Crystal, Symmetry, Case, Theory, Remark, Result
HZO, "Pc, #7", "La-Y pair (La(Hf)–Y(Zr)), polar orthorhombic phase, Hf and Zr in alternate (001) planes, charge -1, spin 1/2, about C1 symmetry, nucleus: Zr with 7 O at 2.04 to 2.22 Å, 3.19 Å from the atom with the most spin", r2SCAN on HSE06 geometries, this charge is never the stable one; the defect's images may have set the spin's place, quadrupole coupling eQVzz/h of ⁹¹Zr 18.7 MHz; net spin on the atom (in its Voronoi cell) -0.006 electrons
monoclinic zirconium dioxide, "P21/c, #14", "Rh substitutional on Zr (Rh(Zr)), charge 0, spin 1/2, about C1 symmetry, nucleus: Zr with 7 O at 2.06 to 2.28 Å, 3.41 Å from the atom with the most spin", DD-PBE0 on HSE06 geometries, not checked against measurements, quadrupole coupling eQVzz/h of ⁹¹Zr -22.5 MHz